Simulation summary

- 3R-molybdenum(IV) telluride: r²SCAN+SOC (remark: The undoped crystal's own electrons and holes change the coefficient by 10 μV/K or more up to 10¹⁹ per cm³ at 900 K, and the second set's often at heavier doping and lower temperature too. Those values hang on the gap, and on giving electrons and holes the same relaxation time. r2SCAN usually makes a gap too narrow. HSE06 gives these bands a gap of 1.18 eV) undoped carriers of each sign (600 K) 3.9e+16 per cm³, undoped carriers of each sign (900 K) 1.6e+18 per cm³
- Hg2ZnS3 (Cmc21): r²SCAN+SOC (remark: The undoped crystal's own electrons and holes change the coefficient by 10 μV/K or more up to 10¹⁸ per cm³ at 600 K and up to 10¹⁹ at 900 K, and the second set's often at heavier doping and lower temperature too. Those values, of which some even have their sign reversed, hang on the gap, and on giving electrons and holes the same relaxation time. r2SCAN usually makes a gap too narrow. HSE06 gives these bands a gap of 1.25 eV) undoped carriers of each sign (600 K) 3.5e+16 per cm³, undoped carriers of each sign (900 K) 5.5e+17 per cm³
- niobium oxide triiodide (NbOI3) (C2, monoclinic): r²SCAN+SOC (remark: The undoped crystal's own electrons and holes change the coefficient by 10 μV/K or more up to 10¹⁹ per cm³ at 900 K, and the second set's often at heavier doping and lower temperature too. Those values hang on the gap, and on giving electrons and holes the same relaxation time. r2SCAN usually makes a gap too narrow. HSE06 gives these bands a gap of 1.42 eV) undoped carriers of each sign (600 K) 6.8e+16 per cm³, undoped carriers of each sign (900 K) 2.2e+18 per cm³
- Ba3Sn2 intermetallic (P43212, tetragonal): r²SCAN+SOC (remark: The undoped crystal's own electrons and holes change the coefficient by 10 μV/K or more up to 10¹⁹ per cm³ at 600 K and up to 10²⁰ at 900 K, and the second set's often at heavier doping and lower temperature too. Those values, of which some even have their sign reversed, hang on the gap, and on giving electrons and holes the same relaxation time. r2SCAN usually makes a gap too narrow. HSE06 gives these bands a gap of 0.71 eV) undoped carriers of each sign (300 K) 1.2e+15 per cm³, undoped carriers of each sign (600 K) 1.6e+18 per cm³, undoped carriers of each sign (900 K) 2.2e+19 per cm³